| compound | symmetry | system | functional | magnetic moment per atom [Bohr magnetons per atom] |
|---|---|---|---|---|
| Fe4Rh5Zn | P4/mmm | (110) surface, 6.3 Å film | HSEsol | 1.85 |